LAK on r²SCAN geometries gives an O atom (bonded to 2 In and 2 Zn at 1.96 to 2.12 Å) in amorphous oxide with a metal composition of In:Ga:Zn = 5:1:6 (defect-free quenched configuration #3) (remark: such values missed their lab check; a learned potential made the glass) a quadrupole coupling C_Q of ¹⁷O of 3.22 MHz.
r²SCAN with semicore states predicts that an O atom (bonded to 1 In and 2 Ga at 1.81 to 2.21 Å) in amorphous InGaZnO₄ with a low mass density of 4.75 g cm⁻³ (defect-free quenched configuration #1) (remark: such values missed their lab check; a learned potential made the glass) has a quadrupole coupling C_Q of ¹⁷O of 5.10 MHz.
LAK on r²SCAN geometries gives an O atom (neighbours Ga at 1.78 Å (which has 3 O), Zn at 1.96 Å (4 O), Zn at 2.02 Å (4 O); 3.41 Å from the defect) at an O vacancy (charge +2; the missing O was bonded to 1 In, 1 Ga and 2 Zn; nearest metals Zn at 2.4 Å, In at 2.5 Å, Zn at 2.7 Å, Zn at 2.9 Å and Ga at 3.0 Å) in amorphous oxide with a metal composition of In:Ga:Zn = 1:1:2 (remark: such values missed their lab check; a learned potential made the glass; includes a lasting rearrangement of the glass) a quadrupole coupling C_Q of ¹⁷O of 4.43 MHz and a field-gradient asymmetry η of 0.65.
DFT-r2SCAN gives an O atom (bonded to 1 In and 2 Ga at 1.86 to 2.07 Å) in amorphous In-Ga-O with In:Ga = 1:1 (defect-free quenched configuration #1) (remark: such values missed their lab check; a learned potential made the glass) a quadrupole coupling C_Q of ¹⁷O of 5.69 MHz and a field-gradient asymmetry η of 0.53.
DFT-r2SCAN gives an O atom (bonded to 2 Ga and 1 Zn; 3.40 Å from the defect) at an O vacancy holding one H (charge -1; as H on metal; the missing O was bonded to 2 Ga and 1 Zn; nearest metals Ga at 1.3 Å, Ga at 2.0 Å, Zn at 2.1 Å, Ga at 3.1 Å and Ga at 3.3 Å) in amorphous Ga-Zn-O with Ga:Zn = 2:1 (remark: such values missed their lab check; a learned potential made the glass; metals trap two of the electrons, and in HSE06 such forms are almost never as stable as charge +1) a quadrupole coupling C_Q of ¹⁷O of 5.21 MHz and a field-gradient asymmetry η of 0.72.
HSE06 on r²SCAN geometries gives an O atom (bonded to 1 Ga and 3 Zn; 2.77 Å from the defect) at interstitial H (charge -1; as H on metal; nearest metals Ga at 1.6 Å, Ga at 2.2 Å, Ga at 3.0 Å, Zn at 3.1 Å and Zn at 3.3 Å) in amorphous Ga-Zn-O with Ga:Zn = 1:1 (remark: such values missed their lab check; a learned potential made the glass; usually not the lowest form at this charge) a quadrupole coupling C_Q of ¹⁷O of -1.12 MHz.
LAK on r²SCAN geometries predicts that an O atom (bonded to 4 Zn at 1.90 to 2.07 Å) in amorphous oxide with a metal composition of In:Ga:Zn = 1:1:4 (defect-free quenched configuration #2) (remark: such values missed their lab check; a learned potential made the glass) has a quadrupole coupling C_Q of ¹⁷O of -1.52 MHz.
DFT-r2SCAN gives an O atom (bonded to 4 In; to 3 In without the defect; 3.62 Å from the defect) at interstitial H (charge -1; as a hydroxyl; nearest metals In at 2.6 Å, Ga at 2.6 Å, Ga at 2.8 Å, In at 2.8 Å and In at 3.1 Å) in amorphous oxide with a metal composition of In:Ga:Zn = 10:1:1 (remark: such values missed their lab check; a learned potential made the glass; it may ionize in a larger cell; metals trap two of the electrons, and in HSE06 such forms are almost never as stable as charge +1; includes a lasting rearrangement of the glass) a quadrupole coupling C_Q of ¹⁷O of -3.37 MHz and a field-gradient asymmetry η of 0.71.